With DFT-HSE06, we obtain for KCoO2 (space group P4/nmm) (remark: not the ground state) a theoretical band gap of 2.84 eV.
Calculations on Mg3Sb2 (space group P-3m1) with DFT-HSE06 yield a theoretical direct gap E_g,dir of 1.741 eV.
Calculations on Cs2Zn2AsP (space group C2/m) with DFT-PBEsol yield a bulk modulus K of 36 GPa.
Calculations on InGaAl2Sb2As2 (space group Cm) with mTASK yield a theoretical band gap of 1.03 eV.
With r²SCAN+D3(BJ), we obtain for antimony selenoiodide (space group P3m1) (remark: doubtful) a c-axis phonon thermal conductivity κ_ph at T = 300 K of 0.716 W/m·K.
Calculations on TiSnTe (space group P4/nmm) with PET-OMat-S (machine-learned potential) yield a cell volume per atom of 22.9 Å³/atom.
With SCAN+rVV10, we obtain for Cs2RbTlCl4 (space group I4/mmm) (-1% uniaxial strain along [001]) a cell volume per atom of 37.4 Å³/atom.
With MACE-MPA-0 (machine-learned potential), we obtain for Zn2CuAl3 (space group P-3m1) a cell volume per atom of 15.4 Å³/atom.